Computed values

Si(100)-(2×1) with every dimer capped by one NH₂ and one H, the NH₂ groups aligned on one side of the row, surface Si atom (bonded to 3 Si, and to C of the adsorbate; 1.7 Å below the adsorbate-free surface's top heavy atom) beside reacted CO (turned into CH2NO (with NH2 from the slab, on Si)), adsorbate coverage of 0.85 per nm²
functional: r²SCAN ΔSCF on r²SCAN+rVV10 geometries
remark: other products may be lower
core-level Si 2p3/2 binding energy (from the vacuum level of the adsorbate-free surface, calibrated to one measured line): 103.57 eV
core-level Si 2p3/2 binding-energy shift (relative to the substrate's own line): 0.33 eV
initial-state part of the Si 2p3/2 shift (relative to the substrate's own line): 0.13 eV
final-state (screening) part of the Si 2p3/2 shift (relative to the substrate's own line): 0.20 eV

α-cristobalite SiO₂(101) surface with 4.9 single silanol groups per nm², Si atom (in C4H12NSi; bonded to 2 H and N, and to O of the surface) of the adsorbed product of the step O-H* + SiH2(NHtBu)2 → O-SiH2(NHtBu)* + tBuNH2, adsorbate coverage of 0.61 per nm²
functional: r²SCAN ΔSCF on r²SCAN+rVV10 geometries
remark: its lab check passed, but had no case like this; the product may have lower forms
core-level Si 2p3/2 binding energy (from the vacuum level of the adsorbate-free surface, calibrated to one measured line): 107.40 eV
core-level Si 2p3/2 binding-energy shift (relative to the substrate's own line): -1.25 eV
initial-state part of the Si 2p3/2 shift (relative to the substrate's own line): -1.09 eV
final-state (screening) part of the Si 2p3/2 shift (relative to the substrate's own line): -0.16 eV

bare C54-TiSi2(001), surface Si atom (bonded to Si and 4 Ti, and to Ti of the adsorbate; 0.2 Å below the adsorbate-free surface's top heavy atom; one of 2 alike) beside reacted TiCl4 (split into Cl3Ti (on Si and Ti) and Cl (on Ti)), coverage 0.64 per nm²
functional: PBEsol ΔSCF on r²SCAN+rVV10 geometries
remark: its lab check passed, but had no case like this; the thin slab distorts; the surface is metastable, as it has a lower form; other products may be lower
core-level Si 2p3/2 binding energy (from the Fermi level, calibrated to one measured line): 99.07 eV
core-level Si 2p3/2 binding-energy shift (relative to the substrate's own line): -0.09 eV

bare NiSi (010) substrate (Pnma axes, b < a, c), surface Si atom (bonded to 4 Ni and Si, and to P of the adsorbate; 0.1 Å above the adsorbate-free surface's top heavy atom; one of 2 alike) beside reacted PH3 (split into PH2 (on Si) and H (on Si)), adsorbate coverage of 0.89 per nm²
functional: PBEsol ΔSCF on r²SCAN+rVV10 geometries
remark: its lab check passed, but had no case like this; the thin slab distorts; the surface is metastable, as it has a lower form; other products may be lower
core-level Si 2p3/2 binding energy (from the Fermi level, calibrated to one measured line): 99.69 eV
core-level Si 2p3/2 binding-energy shift (relative to the substrate's own line): -0.08 eV

a-Si₃N₄ surface at coverages of 4.3 nm⁻² for NH₂ and 4.3 nm⁻² for NH, surface Si atom (bonded to 3 N, and to O of the adsorbate; 2.3 Å below the adsorbate-free surface's top heavy atom) beside reacted O2 (split into O (on N) and O (on Si)), adsorbate coverage of 0.86 per nm²
functional: PBEsol ΔSCF on r²SCAN+rVV10 geometries
remark: its lab check passed, but had no case like this; one small patch, and a learned potential made the glass; the surface is metastable, as it has a lower form; other products may be lower
core-level Si 2p3/2 binding energy (from the vacuum level of the adsorbate-free surface, calibrated to one measured line): 105.00 eV
core-level Si 2p3/2 binding-energy shift (relative to the substrate's own line): -0.11 eV

(111)-oriented CoSi₂ with a bare surface ending in the atomic planes Si, Co, Si, surface Si atom (bonded to 3 Co and 2 Si, and to N of the adsorbate; level with the adsorbate-free surface's top heavy atom; one of 2 alike) beside reacted Sn(NMe2)4 (split into C6H18N3Sn (on Co and Si) and C2H6N (on Si)), adsorbate coverage of 0.91 per nm²
functional: PBEsol ΔSCF on r²SCAN+rVV10 geometries
remark: its lab check passed, but had no case like this; other products may be lower
core-level Si 2p3/2 binding energy (from the Fermi level, calibrated to one measured line): 99.59 eV
core-level Si 2p3/2 binding-energy shift (relative to the substrate's own line): 0.02 eV

uncovered (0001) face of ruthenium, Si atom (in C3H9Si; bonded to 3 C, and to 3 Ru of the surface) of reacted SiMe3Cl (split into C3H9Si (on Ru) and Cl (on Ru)), adsorbate coverage of 0.99 per nm²
functional: RPBE ΔSCF on r²SCAN+rVV10 geometries
remark: its lab check passed, but had no case like this; other products may be lower
core-level Si 2p3/2 binding energy (from the Fermi level, calibrated to one measured line): 99.69 eV

bare Rh(111), Si atom (in C4H12N2Si; bonded to 2 N, and to 3 Rh of the surface) of reacted SiH2(NMe2)2 (split into C4H12N2Si (on Rh) and 2 × H (on Rh)), coverage 1.01 per nm²
functional: PBEsol ΔSCF on r²SCAN+rVV10 geometries
remark: its lab check passed, but had no case like this; other products may be lower
core-level Si 2p3/2 binding energy (from the Fermi level, calibrated to one measured line): 100.01 eV